Computed values

epsilon-gallium monoselenide, Ga-site Na (site 1 of 2), substitution level 1/16 / rVV10 / theoretical HOMO-LUMO energy gap ΔE_HL: 0.159 eV
dimagnesium silicate in No. 164, Mg-site Pt (site 2 of 2), doped with 12.5% platinum / MS-B86bl (remark: doubtful) / theoretical max. energy gap near E_F: 1.134 eV [observed: undoped Mg2SiO4 (forsterite, Pnma): band gap = 8.7 eV (300 K, normal-incidence specular reflectance)]
MgNiP2O7 in No. 5 / DFT-HSE06 / theoretical max. energy gap near E_F: 5.407 eV / theoretical HOMO-LUMO energy gap ΔE_HL: 5.407 eV / maximum local spin moment: 1.775 μB
Ti2As in No. 157, neutral As monovacancy (site 2 of 2), calculated in a cell of 54 atoms / DFT-r2SCAN / density of states within about 0.4 eV of the Fermi energy: 0.787 states/eV per atom
Mg4La2PtPd(010) slab in No. 38, 8.5 Å thin film / r2SCAN+D3(BJ)+SOC (remark: doubtful: it includes the strain energy of another functional's geometry) / surface energy γ: 1.22 J m⁻²
Sc4PdGa3 in No. 25, Sc-site Ta (next to 7 Ga), substitution level 1/16 / PET-MAD-S 1.6 (machine-learned potential) / substitution energy: 1.26 eV
CoNiInSb in No. 4 / MACE-MPA-0 (machine-learned potential) / mean atomic volume: 16.2 Å^3/atom
In5AlAs6 in No. 157, neutral In monovacancy (site 1 of 2), relative to the pure elements, supercell of 36 atoms / MS-PBEl (remark: doubtful: it includes the strain energy of another functional's geometry) / E_form: 3.29 eV
V4SeS7 in No. 156 / MACE-MPA-0 (machine-learned potential) (remark: doubtful: it includes the strain energy of another functional's geometry) / mixing enthalpy with respect to P-3m1 VSe2 and P-3m1 VS2: -1.523 meV atom⁻¹
uranium boron carbide in No. 63, neutral B monovacancy, relative to the pure elements, supercell of 24 atoms / DFT-PBEsol / E_form: 3.24 eV
Hf2NiAl3 in No. 166, neutral Hf monovacancy, calculated in a cell of 24 atoms / DFT-r2SCAN / mean radial shift ⟨Δr⟩ of the defect's first neighbours (negative if inward): -0.007 angstrom / greatest distance moved by any host atom: 0.172 angstrom
Hf3ZrS5Te3 in No. 6, Te-site Bi (next to 2 Hf and 1 Zr), substitution level 1/6 / r2SCAN+rVV10 / theoretical HOMO-LUMO energy gap ΔE_HL: 0.000 eV
GaSF, 2D sheet / HSE12s / theoretical max. energy gap near E_F: 4.794 eV / theoretical HOMO-LUMO energy gap ΔE_HL: 4.794 eV
BaYCuNiO5 in P4mm, Fe substituting for Cu, 1 in 4 / DFT-r2SCAN / lattice parameter a: 3.849 angstrom / lattice constant c: 7.504 angstrom / ⟨d_NN⟩ (dopant site, 5-fold coordination): 1.919 angstrom / relative change in volume per atom: 1.704 %
NbMo2Se2Te4 in No. 156 / r2SCAN+rVV10 / density of states within about 0.4 eV of the Fermi energy: 0.489 states/eV per atom
Zr2WMoS8 in No. 6, Zr-site Ta (site 2 of 2), substitution level 1/8 / DFT-r2SCAN / density of states within about 0.4 eV of the Fermi energy: 0.509 states/eV per atom
CuBO2(110) slab in No. 122, 15.2 Å thin film / SevenNet-0+D3(BJ) (machine-learned potential) / surface energy γ: 0.78 J m⁻²
ZrNb2CN2 in P-3m1, Hf substituting for Zr, 1 in 4 / DFT-HSE06 / density of states within about 0.4 eV of the Fermi energy: 0.300 states/eV per atom
MgHgZn2S4 in No. 160, S-site Cl (next to 1 Hg and 3 Mg), substitution level 1/16 / DFT-r2SCAN / lattice parameter a: 3.945 angstrom / lattice constant c: 39.93 angstrom / ⟨d_NN⟩ (dopant site, 4-fold coordination): 2.784 angstrom / relative change in volume per atom: 2.667 %
Sc2Mn2CSi2 in No. 139, neutral native Sc interstitial, relative to the pure elements, supercell of 35 atoms / DFT-r2SCAN (remark: doubtful) / E_form: 3.78 eV
Cs3MnO3 in No. 1, neutral Cs monovacancy (5-fold site), relative to the pure elements, supercell of 28 atoms / DFT-HSE06 / E_form: 1.20 eV
BaSb3 in C2/m, Ge substituting for Sb (3-fold site), 1 in 24 / r2SCAN+SOC (remark: doubtful: it includes the strain energy of another functional's geometry) / substitution energy: 0.30 eV
Mg2SeTe in No. 156 / DFT-PBEsol / ΔH_f: -1.00 eV atom⁻¹
Cu2HgSnTe4 in No. 121, Te-site Ge, substitution level 1/16 / DFT-HSE06 / substitution energy: 2.14 eV
orthorhombic lanthanum orthotantalate, La-site Ba, substitution level 1/4 / DFT-PBEsol / net spin magnetisation per cell: 1 μB / maximum local spin moment: 0.251 μB
W4Pt5Cu in P4/mmm / DFT-r2SCAN / density of states within about 0.2 eV of the Fermi energy: 0.601 states/eV per atom
Au2Cu2Sn(100) slab in No. 127, 3.5 Å thin film / SG4 / work function φ: 4.32 eV
HfRh6Ge3P in No. 187, Ge-site As, substitution level 1/9 / DFT-HSE06 / density of states within about 0.4 eV of the Fermi energy: 0.337 states/eV per atom
MoSi3C4 in No. 25 / DFT-r2SCAN / density of states within about 0.4 eV of the Fermi energy: 0.269 states/eV per atom
SrPd2InSn(100) slab in No. 129, 9.3 Å thin film / DFT-HSE06 / density of states within about 0.2 eV of the Fermi energy: 0.481 states/eV per atom
ZrTiTe4 in No. 10 / rev-vdW-DF2 / density of states within about 0.4 eV of the Fermi energy: 0.474 states/eV per atom
ScInSe2 in R-3m, (11-20) surface, 5.8 Å film / MS2 (remark: doubtful: it includes the strain energy of another functional's geometry) / surface energy γ: 0.70 J m⁻²